First-principles data

[DFT (r2SCAN)] CuMg₂AlSe₄ (I4̄2m): formation energy per atom = -1.09 eV atom⁻¹
[r²SCAN+rVV10] Hf3Ni3Sb4 (I-43d): formation energy per atom = -0.63 eV atom⁻¹
[r²SCANh] ordered Sn₀.₈₇₅Si₀.₁₂₅O₂ (R3̄): formation energy per atom = -1.82 eV atom⁻¹
[DFT (r2SCAN)] Pr₂TeO₆ (P2₁2₁2₁): formation energy per atom = -2.67 eV atom⁻¹
[DFT (r2SCAN)] WNiSi (Pnma): formation energy per atom = -0.35 eV atom⁻¹
[HSEsol] ordered Hg₀.₁₂₅Zn₀.₈₇₅SnAs₂ (I4̄): formation energy per atom = -0.23 eV atom⁻¹
[DFT (r2SCAN)] β-NiS: formation energy per atom = -0.46 eV atom⁻¹; vs measured: formation enthalpy = -82 kJ/mol (millerite, 298.15 K)
[DFT (r2SCAN)] Li₄YAs₂ (R3̄m): formation energy per atom = -0.96 eV atom⁻¹
[DFT (r2SCAN)] Sr7W4O19 (C2/m): formation energy per atom = -2.95 eV atom⁻¹
[DFT (r2SCAN)] BeGa2O4 (P21/m): formation energy per atom = -2.29 eV atom⁻¹
[hybrid DFT (HSE06)] ordered Sc₀.₅In₀.₅N (Pna2₁): formation energy per atom = -0.85 eV atom⁻¹
[DFT (r2SCAN)] Hf₁₄ZrOsO₃₂ (P1): formation energy per atom = -3.59 eV atom⁻¹
[DFT (r2SCAN)] ordered AgIn₀.₅Al₀.₅Te₂ (I4̄): formation energy per atom = -0.41 eV atom⁻¹
[r²SCAN+rVV10] CuZn₃InS₅ (C222₁): formation energy per atom = -0.83 eV atom⁻¹
[DFT (r2SCAN)] SrNb₂O₆ (Pbcn): formation energy per atom = -3.12 eV atom⁻¹
[r²SCAN+U] Ho₈Cr₇TaO₃₂ (I4̄2m): formation energy per atom = -2.91 eV atom⁻¹
[DFT (r2SCAN)] Hf₂NiAsP (P6₃/mmc): formation energy per atom = -1.15 eV atom⁻¹
[r²SCAN+U] Nb3VO8 (Cm): formation energy per atom = -2.83 eV atom⁻¹
[r²SCAN+rVV10] HgZn4Se5 (R3m): formation energy per atom = -0.69 eV atom⁻¹
[hybrid DFT (HSE06)] Ca₂LaFe₂GaO₈ (Pm): formation energy per atom = -2.52 eV atom⁻¹
[DFT (r2SCAN)] Cd₁₆Be₇MoO₂₄ (Pm): formation energy per atom = -1.65 eV atom⁻¹
[DFT (r2SCAN)] PbMgO₃ (R3̄): formation energy per atom = -1.77 eV atom⁻¹
[DFT (r2SCAN)] La₄Pt₃Ga (Pmm2): formation energy per atom = -1.10 eV atom⁻¹
[DFT (r2SCAN)] Sr₂Rh₂Si (C2/c): formation energy per atom = -0.64 eV atom⁻¹